hydrogenated amorphous silicon carbonitride (SiCN:H) with 39% H (modelled as Si36N22C28H54), reaction Si-H + CH3OH → Si-OCH3 + H2 of one molecule with one Si-H bond, at one 1.49 Å bond picked for a low product, with the attacked Si bonded to 1 H, 1 N and 2 C, and the leaving H to 1 Si, in the product
functional: r2SCAN+rVV10
remark: the glass is a bond-switching model
Bader effective charge of the Si being attacked: 2.98 e
net Bader charge on the reacting molecule's O: -1.39 e

hydrogenated amorphous silicon carbide (a-SiC:H, 42 at.% H, Si<sub>40</sub>C<sub>44</sub>H<sub>60</sub> cell), reaction Si-H + NH3 → Si-NH2 + H2 of one molecule with one Si-H bond, at one 1.49 Å bond picked as typical, with the attacked Si bonded to 2 H and 2 C, and the leaving H to 1 Si, before the molecule comes
functional: r2SCAN+rVV10
remark: the glass is a bond-switching model
Bader effective charge of the Si being attacked: 2.69 e
net atomic charge of the leaving H from Bader analysis: -0.68 e